Relaxed structures from a DFT study of an In vacancy near the interface of pseudomorphic In0.5Ga0.5As on InP(001)

They can include metastable forms and reference structures, such as a clean host or a free molecule. Learned potentials proposed many of the starting structures, and made any amorphous part.

A periodic cell (As56Ga24In71P40, net moment 1 μB), relaxed in r2SCAN:
191
Lattice="11.8138 0 0 0 11.8138 0 0 0 35.5036" pbc="T T T"
As 10.292 1.549 0.743
As 4.39 1.557 0.745
As 1.548 4.324 0.744
As 7.45 4.32 0.744
As 4.386 7.459 0.744
As 10.297 7.463 0.746
As 1.544 10.227 0.745
As 7.458 10.232 0.743
Ga 2.965 2.945 2.226
Ga 8.869 2.941 2.225
In 0.012 5.894 2.194
In 5.917 5.894 2.193
Ga 2.964 8.849 2.227
Ga 8.873 8.852 2.227
In 0.01 11.8 2.194
In 5.921 11.802 2.192
As 1.602 1.461 3.679
As 7.509 1.46 3.681
As 4.305 4.447 3.682
As 10.212 4.445 3.679
As 1.603 7.367 3.681
As 7.509 7.368 3.679
As 4.306 10.354 3.679
As 10.212 10.354 3.683
In 5.905 2.956 5.141
In 11.811 2.956 5.142
In -0.001 8.862 5.142
In 5.906 8.864 5.142
Ga 2.951 0.005 5.165
Ga 8.858 0.006 5.169
Ga 2.951 5.912 5.168
Ga 8.858 5.913 5.165
As 4.306 1.492 6.625
As 10.211 1.493 6.63
As 1.575 4.446 6.625
As 7.482 4.447 6.623
As 4.306 7.4 6.627
As 10.213 7.399 6.626
As 1.575 10.352 6.624
As 7.482 10.354 6.628
In 5.891 0.022 8.113
In 11.798 0.016 8.11
Ga 2.937 2.974 8.091
Ga 8.841 2.977 8.094
In 5.892 5.925 8.11
In 11.799 5.925 8.112
Ga 2.937 8.882 8.092
Ga 8.846 8.882 8.093
As 1.57 1.514 9.568
As 7.47 1.525 9.578
As 4.284 4.452 9.572
As 10.189 4.455 9.574
As 1.569 7.424 9.574
As 7.478 7.422 9.57
As 4.283 10.361 9.572
As 10.19 10.361 9.576
Ga 2.922 0.035 11.037
Ga 8.827 0.041 11.038
Ga 2.926 5.942 11.036
Ga 8.83 5.945 11.04
In 5.871 2.995 11.072
In 11.782 2.982 11.051
In 5.881 8.896 11.052
In 11.784 8.893 11.062
As 4.268 1.504 12.525
As 10.183 1.51 12.52
As 1.545 4.488 12.509
As 7.454 4.505 12.529
As 4.284 7.415 12.514
As 10.179 7.417 12.526
As 1.547 10.403 12.521
As 7.45 10.405 12.516
In 11.762 0.047 14.029
In 5.862 0.053 14.031
Ga 2.888 2.996 13.966
Ga 8.811 3.004 13.967
In 11.768 5.943 14.017
In 5.876 5.984 14.04
Ga 2.92 8.913 13.955
Ga 8.814 8.925 13.967
As 4.261 4.447 15.431
As 1.55 7.473 15.436
As 1.511 1.573 15.485
As 7.471 1.553 15.465
As 10.149 4.466 15.468
As 7.452 7.528 15.492
As 4.243 10.37 15.471
As 10.156 10.366 15.482
Ga 2.909 5.96 16.846
Ga 2.872 0.057 16.904
Ga 8.81 0.058 16.942
In 5.853 3.009 16.947
Ga 8.807 5.998 16.902
In 11.686 2.994 17.012
In 11.769 8.906 16.959
In 5.873 9.008 17.029
As 1.474 4.596 18.327
As 7.415 4.578 18.349
As 4.309 7.357 18.332
As 4.33 1.408 18.358
As 10.212 7.389 18.423
As 1.443 10.496 18.418
As 10.103 1.47 18.502
As 7.361 10.634 18.521
In 2.904 3.013 19.849
In 5.849 5.957 19.906
In 2.922 8.911 19.916
In 11.704 0.078 20.033
In 11.77 5.943 19.964
In 8.779 8.978 19.988
In 8.562 2.97 20.138
In 5.896 0.331 20.219
P 4.454 4.386 21.336
P 1.511 1.481 21.397
P 10.342 4.377 21.386
P 1.47 7.411 21.404
P 7.395 7.368 21.4
P 4.472 10.326 21.386
P 10.256 10.406 21.659
In 6.159 2.653 22.278
In 11.783 2.871 22.84
In 2.988 5.867 22.819
In 5.985 8.892 22.841
In 8.878 5.844 22.861
In 3.006 11.788 22.865
P 8.918 11.75 22.9
In 0.033 8.821 22.959
P 4.616 1.484 24.148
P 7.364 4.216 24.121
P 10.278 1.178 24.232
P 7.675 10.395 24.235
P 1.508 4.342 24.298
P 4.518 7.344 24.295
P 10.381 7.285 24.351
P 1.566 10.285 24.354
In 6.013 0.013 25.688
In 8.839 2.838 25.681
In 3.086 2.877 25.692
In 5.977 5.753 25.677
In 0.066 5.812 25.802
In 3.044 8.784 25.803
In 8.965 8.795 25.817
In 0.057 11.7 25.817
P 1.557 1.431 27.194
P 10.359 4.298 27.186
P 4.488 4.369 27.23
P 7.419 7.286 27.185
P 4.557 10.306 27.19
P 7.435 1.418 27.267
P 1.532 7.32 27.262
P 10.396 10.272 27.317
In 0.06 2.883 28.697
In 5.95 2.905 28.731
In 3.014 5.842 28.727
In 8.908 5.821 28.681
In 5.972 8.787 28.694
In 3.032 11.759 28.683
In 0.068 8.786 28.767
In 8.904 11.764 28.762
P 4.463 1.433 30.201
P 10.389 1.443 30.209
P 1.519 4.366 30.192
P 7.434 4.379 30.201
P 4.475 7.348 30.194
P 10.362 7.311 30.193
P 1.556 10.293 30.194
P 7.424 10.262 30.206
In 2.988 2.905 31.706
In 8.906 2.914 31.709
In 0.039 5.85 31.668
In 5.952 5.867 31.667
In 3.006 8.818 31.708
In 8.902 8.799 31.705
In 0.056 11.766 31.666
In 5.942 11.761 31.667
P 1.502 1.42 33.178
P 7.408 1.418 33.162
P 4.464 4.42 33.163
P 10.373 4.419 33.18
P 1.501 7.327 33.161
P 7.407 7.325 33.178
P 4.468 10.326 33.18
P 10.379 10.319 33.158
In 0.027 2.92 34.641
In 5.934 2.922 34.628
In 0.03 8.827 34.631
In 5.937 8.829 34.641
In 2.981 5.878 34.681
In 8.889 5.877 34.693
In 2.982 11.785 34.693
In 8.892 11.781 34.675

A periodic cell (As56Ga24In71P40, net moment 1 μB), relaxed in r2SCAN:
191
Lattice="11.8138 0 0 0 11.8138 0 0 0 35.5036" pbc="T T T"
As 4.38 1.594 0.747
As 10.285 1.6 0.741
As 1.538 4.364 0.743
As 7.446 4.361 0.748
As 4.378 7.502 0.746
As 10.287 7.502 0.747
As 7.446 10.272 0.741
As 1.538 10.271 0.75
In 5.906 0.015 2.189
In 11.809 0.021 2.187
Ga 2.952 2.971 2.223
Ga 8.86 2.969 2.225
In 5.904 5.923 2.188
In 11.812 5.923 2.19
Ga 2.952 8.877 2.226
Ga 8.859 8.878 2.222
As 1.602 1.471 3.678
As 7.51 1.469 3.678
As 4.306 4.458 3.679
As 10.213 4.457 3.68
As 1.603 7.376 3.679
As 7.509 7.377 3.677
As 4.306 10.364 3.679
As 10.212 10.366 3.677
In 5.902 2.954 5.134
In 11.808 2.955 5.136
In 5.901 8.861 5.134
In 11.807 8.863 5.133
Ga 2.948 0.003 5.161
Ga 8.855 0.002 5.16
Ga 2.949 5.909 5.161
Ga 8.855 5.909 5.161
As 4.316 1.473 6.622
As 10.222 1.472 6.621
As 1.586 4.425 6.621
As 7.493 4.423 6.622
As 4.315 7.379 6.622
As 10.223 7.38 6.622
As 1.584 10.332 6.621
As 7.492 10.331 6.62
Ga 2.945 2.942 8.084
Ga 8.852 2.939 8.085
In 5.896 5.892 8.1
In 11.805 5.893 8.102
Ga 2.944 8.847 8.084
Ga 8.85 8.848 8.083
In 5.898 11.799 8.101
In 11.802 11.8 8.102
As 1.589 1.465 9.562
As 7.498 1.46 9.567
As 4.304 4.403 9.567
As 10.213 4.4 9.566
As 1.59 7.371 9.567
As 7.495 7.371 9.563
As 4.304 10.309 9.565
As 10.206 10.31 9.567
In 5.895 2.923 11.043
In 11.804 2.923 11.048
Ga 2.941 5.879 11.031
Ga 8.847 5.878 11.022
In 5.892 8.829 11.045
In 11.797 8.832 11.043
Ga 2.939 11.787 11.023
Ga 8.846 11.783 11.036
As 4.305 1.426 12.505
As 10.22 1.424 12.514
As 1.58 4.411 12.514
As 7.487 4.41 12.504
As 4.308 7.334 12.515
As 10.213 7.331 12.505
As 1.575 10.322 12.503
As 7.478 10.31 12.518
Ga 8.851 2.917 13.946
Ga 2.928 8.822 13.945
Ga 2.943 2.91 13.953
In 5.893 5.857 14.011
In 11.794 5.865 14.011
Ga 8.841 8.804 13.954
In 5.876 11.766 14.013
In 11.802 11.767 14.02
As 7.495 1.46 15.43
As 1.583 7.372 15.449
As 10.201 10.238 15.448
As 1.591 1.467 15.458
As 4.297 4.346 15.458
As 10.2 4.355 15.458
As 7.503 7.34 15.465
As 4.261 10.263 15.457
Ga 8.85 5.833 16.929
Ga 2.931 5.856 16.878
In 5.869 8.79 16.922
Ga 2.914 11.766 16.917
Ga 8.843 11.759 16.853
In 5.907 2.893 16.955
In 11.809 2.918 16.961
In 11.782 8.782 16.973
As 10.248 1.324 18.346
As 7.424 10.365 18.32
As 4.366 1.326 18.387
As 7.464 4.408 18.433
As 1.529 4.493 18.395
As 4.344 7.221 18.369
As 10.271 7.196 18.439
As 1.46 10.393 18.408
In 2.948 2.908 19.94
In 2.895 8.789 19.906
In 8.789 8.796 19.915
In 8.906 2.832 20.022
In 5.888 5.824 19.964
In 5.891 11.696 19.958
In 11.731 11.804 20.03
In 11.785 5.778 20.082
P 1.45 1.464 21.417
P 4.469 4.325 21.448
P 7.375 7.3 21.416
P 1.397 7.409 21.448
P 4.393 10.238 21.391
P 7.465 1.213 21.526
P 10.078 10.39 21.513
P 10.393 4.205 21.583
In 5.918 8.821 22.843
In 2.926 11.764 22.841
P 8.835 11.771 22.841
In 8.88 5.815 22.887
In 2.964 5.904 22.87
In 5.98 2.871 22.965
In 11.754 8.933 22.956
In 11.806 2.651 23.205
P 7.488 10.456 24.095
P 4.385 1.46 24.334
P 1.489 4.445 24.343
P 10.316 7.367 24.34
P 7.499 4.312 24.415
P 4.438 7.404 24.352
P 1.343 10.498 24.383
In 11.57 0.566 25.52
In 5.968 0.062 25.743
In 8.934 8.987 25.75
In 9.099 2.749 25.832
In 2.977 3.018 25.84
In 0.028 5.926 25.819
In 5.975 5.905 25.795
In 2.901 8.949 25.771
P 10.397 10.562 27.118
P 1.451 1.546 27.243
P 7.417 7.488 27.201
P 4.47 10.382 27.203
P 7.383 1.501 27.289
P 4.466 4.496 27.288
P 10.356 4.473 27.291
P 1.477 7.45 27.265
In 8.871 0.018 28.734
In 2.958 0.053 28.679
In 2.961 5.975 28.747
In 8.875 5.994 28.715
In 5.914 8.905 28.72
In 11.801 9.004 28.652
In 0.034 3.022 28.769
In 5.919 3.001 28.759
P 4.415 1.523 30.206
P 10.338 1.528 30.209
P 1.506 4.491 30.241
P 7.413 4.49 30.203
P 4.443 7.447 30.217
P 10.353 7.497 30.171
P 1.498 10.391 30.184
P 7.394 10.362 30.216
In 0.01 0.048 31.664
In 5.907 0.042 31.665
In 2.962 2.994 31.725
In 8.875 3.003 31.706
In 5.918 5.949 31.676
In -0.001 5.99 31.655
In 2.953 8.914 31.703
In 8.867 8.901 31.717
P 1.475 1.492 33.181
P 7.383 1.497 33.165
P 4.45 4.492 33.181
P 10.355 4.511 33.163
P 1.478 7.412 33.175
P 7.388 7.398 33.181
P 4.44 10.401 33.175
P 10.356 10.402 33.173
In 5.913 2.982 34.637
In 11.812 2.996 34.627
In 0.001 8.898 34.639
In 5.906 8.893 34.633
In 2.954 0.032 34.69
In 8.862 0.036 34.678
In 2.954 5.941 34.682
In 8.864 5.936 34.689

A periodic cell (As56Ga24In71P40, charge +1), relaxed in r2SCAN:
191
Lattice="11.8138 0 0 0 11.8138 0 0 0 35.5036" pbc="T T T"
As 4.353 1.543 0.749
As 10.261 1.544 0.742
As 1.513 4.313 0.745
As 4.354 7.45 0.746
As 10.26 7.451 0.748
As 7.416 10.212 0.741
As 7.419 4.313 0.75
As 1.512 10.221 0.75
Ga 2.942 2.939 2.228
Ga 8.85 2.938 2.228
In 5.897 5.894 2.197
In 11.805 5.893 2.194
Ga 2.942 8.845 2.228
Ga 8.847 8.845 2.228
In 5.897 11.796 2.192
In 11.803 11.802 2.196
As 7.498 1.448 3.677
As 1.592 1.451 3.681
As 4.294 4.437 3.679
As 10.202 4.438 3.678
As 1.592 7.357 3.68
As 7.498 7.358 3.682
As 4.295 10.344 3.679
As 10.2 10.344 3.677
In 0 2.956 5.138
In 5.907 2.954 5.136
In 5.906 8.862 5.139
In 11.812 8.863 5.137
Ga 2.952 0 5.164
Ga 8.858 0 5.162
Ga 2.952 5.907 5.163
Ga 8.859 5.907 5.164
As 4.319 1.483 6.622
As 10.225 1.483 6.619
As 1.588 4.436 6.622
As 7.494 4.435 6.623
As 4.317 7.389 6.621
As 10.224 7.391 6.622
As 1.587 10.342 6.623
As 7.495 10.343 6.622
In 0.008 0.019 8.101
In 5.918 0.017 8.103
Ga 2.962 2.969 8.084
Ga 8.87 2.967 8.083
In 0.01 5.925 8.101
In 5.915 5.925 8.102
Ga 2.962 8.874 8.084
Ga 8.867 8.877 8.086
As 1.604 1.506 9.565
As 7.517 1.504 9.568
As 4.319 4.445 9.566
As 10.228 4.443 9.563
As 1.606 7.411 9.567
As 7.51 7.415 9.567
As 4.321 10.349 9.564
As 10.225 10.355 9.567
Ga 2.972 0.03 11.02
Ga 8.88 0.033 11.035
In 0.021 2.989 11.044
In 5.928 2.986 11.039
Ga 2.97 5.937 11.03
Ga 8.878 5.938 11.02
In 0.018 8.895 11.039
In 5.925 8.895 11.049
As 4.339 1.496 12.501
As 10.25 1.506 12.519
As 1.608 4.48 12.518
As 7.515 4.484 12.504
As 4.335 7.404 12.514
As 10.243 7.405 12.501
As 1.609 10.389 12.504
As 7.513 10.392 12.519
Ga 2.991 2.994 13.945
Ga 8.888 3.013 13.949
Ga 2.974 8.908 13.948
Ga 8.888 8.898 13.945
In 0.042 0.051 14.008
In 5.928 0.053 14.013
In 0.025 5.962 14.006
In 5.937 5.951 14.006
As 7.53 1.578 15.449
As 10.248 10.352 15.436
As 1.661 1.548 15.459
As 4.338 4.445 15.454
As 10.228 4.479 15.462
As 1.624 7.47 15.458
As 7.535 7.46 15.455
As 4.329 10.352 15.455
Ga 8.889 0.053 16.84
Ga 3.012 0.05 16.915
In 0.053 3.03 16.906
Ga 2.992 5.965 16.873
Ga 8.884 5.985 16.922
In 5.93 8.904 16.947
In 5.955 3.036 16.975
In 0.033 8.928 16.963
As 10.314 1.446 18.301
As 7.485 10.493 18.346
As 4.468 1.418 18.417
As 1.578 4.596 18.361
As 7.466 4.627 18.445
As 4.401 7.333 18.393
As 10.27 7.415 18.43
As 1.59 10.48 18.412
In 0.034 0.121 19.93
In 3.03 3.033 19.889
In 8.951 3.008 19.889
In 0.037 5.999 19.941
In 6.007 0.004 20.035
In 3.03 8.917 19.973
In 8.829 8.986 20.014
In 5.954 6.056 20.077
P 1.528 1.576 21.369
P 4.523 4.421 21.436
P 10.368 4.505 21.386
P 1.462 7.496 21.432
P 7.662 1.426 21.512
P 4.544 10.336 21.503
P 10.27 10.617 21.511
P 7.344 7.63 21.605
In 2.976 0.045 22.811
P 8.91 0.058 22.838
In 0.01 2.997 22.816
In 8.829 5.953 22.832
In 5.98 2.894 22.924
In 2.967 5.932 22.851
In 11.781 8.979 22.915
In 6.022 9.179 23.324
P 10.247 1.383 24.084
P 4.496 1.389 24.344
P 1.493 4.413 24.324
P 7.405 4.445 24.335
P 4.427 7.395 24.346
P 10.325 7.401 24.316
P 1.532 10.361 24.333
In 5.966 11.402 25.529
In 8.789 2.826 25.738
In 11.753 11.77 25.707
In 2.966 2.883 25.786
In 5.842 5.857 25.788
In 11.793 5.852 25.802
In 2.916 8.79 25.844
In 8.906 8.669 25.966
P 7.304 1.255 27.098
P 1.404 1.435 27.207
P 10.288 4.328 27.201
P 10.294 10.332 27.244
P 4.406 4.367 27.271
P 1.422 7.322 27.29
P 7.297 7.307 27.314
P 4.406 10.286 27.261
In 5.887 2.803 28.652
In 11.781 2.91 28.733
In 8.834 5.796 28.744
In 2.903 11.774 28.704
In 8.795 11.79 28.738
In 2.926 5.847 28.761
In 5.843 8.837 28.786
In 11.771 8.811 28.757
P 4.384 1.424 30.189
P 10.294 1.44 30.201
P 7.337 4.305 30.169
P 1.444 4.369 30.217
P 4.387 7.334 30.234
P 10.281 7.327 30.201
P 1.445 10.292 30.202
P 7.363 10.289 30.226
In 2.932 2.906 31.714
In 8.831 2.905 31.722
In 5.885 5.829 31.662
In 11.784 5.866 31.683
In 2.916 8.821 31.726
In 8.828 8.808 31.727
In 5.869 11.774 31.682
In 11.779 11.775 31.678
P 1.443 1.413 33.171
P 7.345 1.414 33.178
P 4.41 4.406 33.175
P 10.311 4.413 33.173
P 1.437 7.324 33.18
P 7.345 7.3 33.165
P 4.403 10.321 33.178
P 10.314 10.317 33.173
In 5.888 2.922 34.648
In 11.796 2.924 34.638
In 5.885 8.819 34.632
In 11.792 8.834 34.648
In 2.936 5.876 34.69
In 8.841 5.875 34.696
In 2.931 11.785 34.696
In 8.838 11.78 34.693

A periodic cell (As56Ga24In71P40, charge +1), relaxed in r2SCAN:
191
Lattice="11.8138 0 0 0 11.8138 0 0 0 35.5036" pbc="T T T"
As 4.368 1.593 0.75
As 10.268 1.589 0.748
As 1.526 4.361 0.748
As 4.365 7.497 0.748
As 10.277 7.502 0.748
As 7.434 10.271 0.747
As 7.429 4.358 0.751
As 1.523 10.264 0.751
In 5.899 0.018 2.196
In 11.803 0.017 2.195
Ga 2.946 2.97 2.229
Ga 8.851 2.967 2.23
In 5.897 5.924 2.196
In 11.806 5.924 2.195
Ga 2.946 8.874 2.229
Ga 8.855 8.878 2.227
As 1.602 1.465 3.68
As 7.51 1.465 3.684
As 4.306 4.453 3.682
As 10.213 4.451 3.68
As 1.604 7.371 3.682
As 7.511 7.373 3.679
As 4.307 10.359 3.68
As 10.213 10.36 3.682
In 0 2.952 5.138
In 5.907 2.955 5.137
In 0.001 8.861 5.136
In 5.909 8.861 5.137
Ga 2.955 5.905 5.165
Ga 8.862 5.905 5.162
Ga 2.955 11.812 5.163
Ga 8.863 11.812 5.166
As 4.33 1.466 6.622
As 10.237 1.463 6.626
As 1.6 4.416 6.624
As 7.506 4.417 6.624
As 4.33 7.372 6.623
As 10.237 7.372 6.621
As 1.6 10.323 6.623
As 7.508 10.323 6.625
Ga 2.965 2.934 8.084
Ga 8.871 2.933 8.085
In 0.011 5.89 8.099
In 5.917 5.889 8.102
Ga 2.965 8.841 8.084
Ga 8.873 8.84 8.084
In 0.011 11.793 8.105
In 5.919 11.799 8.1
As 1.618 1.454 9.567
As 7.524 1.453 9.572
As 4.331 4.393 9.568
As 10.238 4.395 9.563
As 1.617 7.36 9.567
As 7.526 7.361 9.567
As 4.331 10.303 9.562
As 10.241 10.293 9.572
In 0.019 2.921 11.037
In 5.926 2.919 11.047
Ga 2.972 5.869 11.026
Ga 8.882 5.869 11.024
In 5.929 8.83 11.035
Ga 2.978 11.779 11.024
Ga 8.886 11.774 11.027
In 0.021 8.815 11.052
As 4.347 1.415 12.516
As 10.259 1.417 12.507
As 1.615 4.395 12.511
As 7.528 4.4 12.512
As 4.351 7.327 12.5
As 10.259 7.303 12.521
As 1.62 10.309 12.507
As 7.527 10.301 12.511
Ga 2.974 2.899 13.95
Ga 8.89 2.895 13.943
Ga 2.986 8.809 13.934
Ga 8.896 8.802 13.942
In 0.019 5.822 14.03
In 5.934 5.861 13.998
In 0.041 11.773 14.008
In 5.947 11.768 14.008
As 4.339 4.341 15.436
As 1.634 7.357 15.427
As 4.338 10.26 15.444
As 10.241 10.262 15.437
As 1.646 1.447 15.477
As 7.549 1.459 15.463
As 10.265 4.265 15.488
As 7.56 7.339 15.454
Ga 2.977 5.84 16.849
In 5.936 2.908 16.949
Ga 8.891 5.782 16.865
In 5.938 8.8 16.914
In 0.08 8.858 16.909
Ga 3.007 11.761 16.911
Ga 8.938 11.788 16.884
In 0.013 2.782 17.051
As 1.562 4.463 18.349
As 4.422 7.203 18.326
As 10.375 7.19 18.286
As 4.438 1.334 18.417
As 7.508 4.411 18.421
As 1.562 10.418 18.387
As 7.457 10.453 18.363
As 10.359 1.124 18.552
In 8.678 8.578 19.625
In 3.002 8.796 19.838
In 2.924 2.871 19.921
In 8.94 2.811 19.978
In 5.913 5.818 19.956
In 0.062 5.852 19.973
In 5.961 11.78 20.073
In 11.741 11.339 20.296
P 1.377 1.419 21.378
P 4.418 4.361 21.409
P 10.326 4.417 21.403
P 1.489 7.42 21.364
P 7.351 7.412 21.41
P 4.379 10.329 21.405
P 7.466 1.41 21.666
In 11.77 9.195 22.459
In 2.947 5.929 22.842
In 2.925 0.064 22.879
P 8.8 0.056 22.905
In 11.745 2.896 22.857
In 8.897 5.97 22.86
In 5.931 8.98 22.866
In 5.897 3.005 22.975
P 10.381 7.628 24.112
P 10.049 1.406 24.242
P 7.447 10.641 24.248
P 1.397 4.461 24.294
P 7.368 4.553 24.344
P 4.428 7.465 24.305
P 1.396 10.383 24.259
P 4.363 1.552 24.367
In 11.714 0.01 25.737
In 11.766 6.067 25.68
In 8.895 8.985 25.698
In 5.861 0.128 25.839
In 2.876 3.041 25.823
In 8.77 3.029 25.822
In 5.869 6.004 25.823
In 2.89 8.924 25.756
P 1.368 1.526 27.212
P 10.318 4.54 27.181
P 1.435 7.444 27.239
P 7.384 7.523 27.196
P 4.388 10.396 27.23
P 7.341 1.557 27.323
P 4.392 4.503 27.269
P 10.296 10.397 27.284
In 2.888 0.064 28.707
In 11.761 3.045 28.711
In 2.909 5.975 28.747
In 8.831 5.997 28.696
In 5.879 8.937 28.727
In 11.787 8.912 28.748
In 8.828 0.062 28.779
In 5.852 3.036 28.783
P 4.365 1.531 30.205
P 10.309 1.564 30.211
P 1.446 4.475 30.207
P 7.373 4.511 30.199
P 10.301 7.44 30.21
P 4.403 7.455 30.201
P 1.456 10.386 30.21
P 7.353 10.383 30.227
In 5.862 0.055 31.682
In 11.788 0.061 31.676
In 2.912 3.002 31.724
In 8.828 3.022 31.717
In 5.88 5.97 31.68
In 11.781 5.954 31.683
In 2.932 8.915 31.718
In 8.831 8.905 31.725
P 1.448 1.494 33.186
P 7.351 1.504 33.166
P 4.416 4.496 33.169
P 10.322 4.496 33.185
P 1.453 7.403 33.171
P 7.357 7.403 33.186
P 4.414 10.402 33.185
P 10.325 10.405 33.17
In 5.884 2.994 34.639
In 11.79 2.99 34.648
In 5.887 8.899 34.648
In 11.795 8.899 34.636
In 2.931 0.035 34.701
In 8.836 0.04 34.683
In 2.933 5.942 34.69
In 8.839 5.943 34.701

A periodic cell (As56Ga24In71P40, net moment 1 μB), relaxed in r2SCAN:
191
Lattice="11.8138 0 0 0 11.8138 0 0 0 35.5036" pbc="T T T"
As 4.371 1.569 0.754
As 10.277 1.568 0.75
As 1.53 4.335 0.753
As 7.437 4.335 0.754
As 4.371 7.476 0.752
As 10.278 7.476 0.754
As 1.53 10.242 0.754
As 7.437 10.242 0.751
In 11.811 0 2.189
Ga 2.951 2.953 2.227
Ga 8.858 2.952 2.227
In 5.904 5.907 2.19
In 11.812 5.906 2.19
Ga 2.951 8.859 2.227
Ga 8.858 8.86 2.227
In 5.905 11.812 2.189
As 1.6 1.458 3.679
As 7.507 1.457 3.679
As 4.303 4.448 3.679
As 10.21 4.448 3.679
As 1.6 7.364 3.68
As 7.507 7.365 3.679
As 4.303 10.355 3.679
As 10.209 10.355 3.679
In 5.906 2.954 5.13
In 11.812 2.954 5.13
In 5.906 8.861 5.13
In 11.812 8.861 5.13
Ga 2.952 0 5.159
Ga 8.859 0 5.159
Ga 2.952 5.907 5.159
Ga 8.859 5.907 5.159
As 4.318 1.479 6.616
As 10.224 1.479 6.616
As 1.587 4.428 6.616
As 7.494 4.428 6.616
As 4.318 7.386 6.616
As 10.224 7.386 6.616
As 1.587 10.335 6.616
As 7.494 10.336 6.617
In -0.001 0.001 8.092
In 5.907 0.002 8.093
Ga 2.953 2.954 8.077
Ga 8.86 2.954 8.077
In 0 5.908 8.092
In 5.907 5.908 8.091
Ga 2.953 8.861 8.077
Ga 8.86 8.861 8.078
As 1.596 1.484 9.554
As 7.504 1.484 9.556
As 4.311 4.425 9.554
As 10.218 4.425 9.554
As 1.596 7.391 9.554
As 7.503 7.391 9.554
As 4.311 10.332 9.554
As 10.217 10.333 9.555
Ga 2.954 0.002 11.016
Ga 8.861 0.002 11.02
In -0.001 2.954 11.032
In 5.907 2.956 11.031
Ga 2.954 5.909 11.016
Ga 8.861 5.909 11.015
In 0.001 8.863 11.031
In 5.908 8.864 11.032
As 4.32 1.463 12.492
As 10.229 1.466 12.498
As 1.589 4.447 12.493
As 7.496 4.447 12.492
As 4.32 7.371 12.493
As 10.226 7.371 12.491
As 1.588 10.355 12.492
As 7.494 10.354 12.496
Ga 2.955 2.954 13.936
Ga 8.859 2.957 13.94
Ga 2.955 8.864 13.936
Ga 8.864 8.862 13.939
In 0.004 0.001 14.002
In 5.907 0.005 14.001
In -0.001 5.909 13.995
In 5.91 5.91 13.996
As 1.609 1.512 15.434
As 7.512 1.51 15.432
As 4.309 4.4 15.428
As 10.214 4.406 15.432
As 1.601 7.419 15.428
As 7.509 7.417 15.432
As 4.304 10.307 15.433
As 10.212 10.309 15.431
Ga 2.959 0.002 16.885
Ga 8.863 0.003 16.886
In 5.911 2.955 16.945
In 11.812 2.953 16.942
Ga 2.955 5.91 16.869
Ga 8.861 5.913 16.883
In -0.001 8.865 16.945
In 5.913 8.868 16.946
As 1.542 4.533 18.347
As 4.368 7.286 18.349
As 4.388 1.374 18.368
As 10.278 1.383 18.359
As 7.45 4.527 18.362
As 10.271 7.301 18.367
As 1.532 10.443 18.363
As 7.447 10.44 18.362
In 2.951 2.948 19.929
In 2.964 8.873 19.934
In 5.953 0.014 20.037
In 8.849 2.927 19.971
In 5.915 5.918 19.984
In 11.81 5.907 19.98
In 8.871 8.899 19.981
In 11.782 11.806 20.022
P 1.462 1.515 21.411
P 4.446 4.401 21.402
P 10.359 4.402 21.41
P 1.465 7.418 21.402
P 7.363 7.423 21.42
P 4.455 10.303 21.419
P 7.435 1.467 21.475
P 10.309 10.361 21.47
In 2.956 0.003 22.86
In 5.935 2.927 22.92
In 2.955 5.908 22.881
In 8.862 5.91 22.861
In 11.787 8.886 22.923
In 11.757 2.899 22.979
In 5.978 8.932 23.006
P 7.567 10.519 24.13
P 10.184 1.327 24.151
P 1.477 4.432 24.341
P 4.43 7.383 24.34
P 4.434 1.456 24.355
P 7.396 4.438 24.353
P 10.318 7.384 24.357
P 1.481 10.354 24.352
In 11.723 0.049 25.731
In 8.908 2.868 25.732
In 8.777 8.951 25.726
In 6 11.732 25.724
In 2.951 2.942 25.821
In 5.909 5.911 25.826
In 11.803 5.903 25.823
In 2.956 8.864 25.825
P 1.444 1.462 27.257
P 7.383 1.463 27.251
P 4.43 4.426 27.288
P 10.324 4.401 27.259
P 1.471 7.383 27.288
P 7.392 7.406 27.264
P 4.455 10.348 27.262
P 10.323 10.338 27.251
In 8.859 -0.001 28.736
In 5.918 2.934 28.738
In 11.808 2.948 28.746
In 8.855 5.903 28.729
In 5.906 8.861 28.748
In 11.794 8.873 28.738
In 2.949 11.81 28.727
In 2.95 5.904 28.764
P 4.418 1.48 30.22
P 10.327 1.481 30.231
P 1.476 4.417 30.233
P 7.388 4.419 30.221
P 4.425 7.392 30.235
P 10.326 7.387 30.22
P 1.479 10.329 30.221
P 7.389 10.33 30.23
In 2.953 2.948 31.723
In 8.858 2.953 31.722
In 5.907 5.901 31.683
In 11.807 5.907 31.683
In 2.947 8.861 31.723
In 8.856 8.856 31.72
In -0.001 11.812 31.681
In 5.901 11.811 31.68
P 1.468 1.45 33.19
P 7.372 1.453 33.186
P 4.434 4.45 33.188
P 10.34 4.453 33.19
P 1.466 7.359 33.189
P 7.375 7.357 33.19
P 4.432 10.36 33.189
P 10.342 10.357 33.186
In 5.904 2.951 34.642
In 11.811 2.952 34.64
In 5.903 8.858 34.64
In 11.81 8.859 34.642
In 2.95 5.905 34.692
In 8.857 5.905 34.695
In 2.95 11.812 34.696
In 8.857 11.811 34.689
